Computed values

Within r2SCAN+D3(BJ), C18H16S2 [P2_1/c, monoclinic] (under an applied pressure of 1.5 GPa) (remark: without LO-TO splitting) is found to have a highest optical phonon frequency at Γ of 3213 cm-1.
Tl2TaSCl5 [I4mm, tetragonal] was studied in PET-MAD-S 1.6 (machine-learned potential) (remark: without LO-TO splitting), where its highest optical phonon frequency at Γ equals 456 cm-1.
WCo2Al3 [P4/mmm] was studied in SevenNet-0 (machine-learned potential) (remark: doubtful: it relaxed to a cell whose proportions differ from the given one's by over 8%; without LO-TO splitting), where its highest optical phonon frequency at Γ equals 372 cm-1.
In4Te2SeS [R3m] was studied in PET-OMat-S+D3(BJ) (machine-learned potential) (remark: without LO-TO splitting), where its highest optical phonon frequency at Γ equals 228 cm-1.
Sb3As5O14 [P-1, triclinic] was studied in SevenNet-l3i5+D3(BJ) (machine-learned potential) (remark: without LO-TO splitting), where its highest optical phonon frequency at Γ equals 741 cm-1.
ordered ZrAl1.5Ga0.5 [Fmmm, orthorhombic] was studied in MACE-MPA-0 (machine-learned potential) (remark: without LO-TO splitting), where its highest optical phonon frequency at Γ equals 444 cm-1.
Within r2SCAN, Al4NP2As [Pm, monoclinic] (remark: without LO-TO splitting) is found to have a highest optical phonon frequency at Γ of 626 cm-1.
C8H7BrS2 [P-1] was studied in r2SCAN+D3(BJ)-ATM (remark: without LO-TO splitting), where its highest optical phonon frequency at Γ equals 3231 cm-1.